Zr3Al in Pm-3m, antisite disorder, long-range order parameter 0.00, where 1 is ordered and 0 random by DFT (PBEsol) (remark: a cell changed shape, which a film might not allow) => root mean square deviation (RMSD) of atomic positions from the lattice sites 0.21 Å, greatest principal strain in any simulation cell with respect to the perfect crystal of equal volume, uncertain by ≤2 points 5.5 %
germanium, Hg_Ge, at the measured lattice, charge -1, spin 1/2, about Cs symmetry, nucleus: Ge with 3 Ge at 2.42 to 2.44 Å and 1 Hg at 2.59 Å, with the most spin by r²SCAN on HSE06 geometries (remark: probably depends on the cell's size; sensitive to the k-mesh; the isotropic part lacks core polarization) => isotropic hyperfine coupling A_iso of the ⁷³Ge nucleus -33.6 MHz, anisotropic ⁷³Ge hyperfine coupling constant b (A∥ = a + 2b) -10.8 MHz
moly disilicide in I4/mmm, Mg dissolved, rich limits set by the pure elements or spontaneous vacancies, ignoring other compounds by optB86b-vdW on r²SCAN geometries (remark: the same calculation in r2SCAN missed its lab check; may not be converged with the cell's size; this route is in doubt) => equilibrium activation energy Q for diffusion via Si vacancies in the Mo-rich limit, measured from its lowest-energy site 2.43 eV, activation energy for Si-vacancy-mediated diffusion at equilibrium under Si-rich conditions, referenced to the most stable site 3.12 eV
indium gallium zinc oxide in P2/m, (F_O–Li_Zn) defect complex, with its cations ordered, on the O site with 3 In + 1 Zn neighbours at a mean 2.12 Å, net spin 2 μB at charge +2 and 1 μB at charge +1 by HISS (remark: such values missed their lab check) => Eem for electron capture at q = +2 (vertical, if radiative) 2.18 eV, vertical absorption energy for exciting a valence band electron to the defect at charge +2 1.86 eV
ordered GeSe0.25S0.75 in P-1, Bi_Se, an ordered alloy by G0W0@r²SCAN + r²SCAN+rVV10 relaxation energies (remark: spin-orbit coupling matters here, and is left out; not converged with the cell's size; not checked against measurements) => (-/0) charge transition level above the VBM 0.63 eV
hydroxylated hexagonal-phase La2O3 (0001) (OH coverage = 10.0 nm⁻²), reaction OH* + aniline → NHPh* + H2O (surface group's replacement), 1.20 nm² cell by rev-vdW-DF2//r²SCAN+rVV10 (remark: not checked against measurements; a more strongly bound state lies off this path) => pre-reaction adsorption energy, negative when bound -0.79 eV
theta-aluminum(III) oxide in C2/m, (Ga_Al–V_O) defect complex, charge +1, spin 1/2, on the Al site with 4 O at a mean 1.77 Å and the O site with 3 Al at a mean 1.83 Å, about Cs symmetry, nucleus: O with 3 Al at 1.75 to 1.89 Å, 3.12 Å from the atom with the most spin, mean of 2 alike by hybrid DFT (HSE06) (remark: this charge is never the stable one) => isotropic ¹⁷O hyperfine constant A_iso -9.38 MHz, axial component of the ¹⁷O hyperfine tensor, (A∥ − A_iso)/2 -2.61 MHz, eQV_zz/h at the ¹⁷O nucleus 2.72 MHz, nuclear quadrupole coupling asymmetry η 0.21, local spin population from Voronoi analysis 0.024 electrons, s-projected spin magnetization within the atom's PAW sphere 0.001 electrons
Zr(CH3O)(MeCp) adsorbed on Al-terminated D023-ZrAl3(110) by rev-vdW-DF2 => adsorbate net charge from Bader charge analysis 0.06 e, adsorbate-induced work function change, one adsorbate per 1.47 nm² -0.54 eV, ω_max of the adsorbate (harmonic) 3153 cm^-1
AlSb (F-43m) with Se on 6.25% of the Sb sites (1.1×10²¹ cm⁻³), periodic array of neutral dopants, at the undoped r2SCAN+rVV10 lattice, no spin-orbit coupling by TASK on r²SCAN geometries (remark: not checked against measurements; the sampled k-points may miss some valleys) => electron Fermi energy (EF − Ec) with the donors replaced by host atoms and their electrons compensated by jellium 0.312 eV
gallium monoarsenide, (N_As–Sn_Ga) defect complex, charge -1, atom: N with 3 Ga at 1.93 to 1.94 Å, part of the defect by DFT (r2SCAN) => QTAIM atomic charge of N in the ground state -1.37 e
Si(111) covered by 1 ML Cl (one per top Si atom), etch step F(g) → F (on the site's own Si), with none of the surface's bonds parted (the first reaction of F• near the Si-Si back bond of (*Si)3SiCl), 1.15 nm² cell by RPBE//r²SCAN+rVV10 (remark: r2SCAN+rVV10 missed its lab check on barriers; another bond may react more easily; its electronic state is in doubt; semilocal DFT tends to lower or remove radicals' barriers; the etchant has already bound at the start; the saddle may be that of another motion) => activation barrier from the start of the path 0.28 eV, transition state energy with respect to the separated reactants -2.22 eV
a single Os adatom on bare tetragonal W2N(001), of the β-Mo2N type by rev-vdW-DF2 (remark: the same calculation in r2SCAN+rVV10 missed its lab check on metal adatoms; the adatom is metastable, as it's lower once it enters or rearranges the surface; the surface is metastable, as it has a lower form) => adsorption energy referenced to the isolated gas-phase atom (negative if bound) -7.028 eV